Calculated properties

r2SCAN on HSE06 geometries predicts that Co_Zr in m-zirconium dioxide (charge -1, spin 2, about C1 symmetry, nucleus: O with 3 Zr at 2.12 to 2.25 Å and 1 Co at 2.30 Å, 2.3 Å from the atom with the most spin) has a ¹⁷O nuclear quadrupole coupling e²Qq/h of -1.06 MHz and a N↑ − N↓ in the atom's Voronoi cell of 0.058 electrons.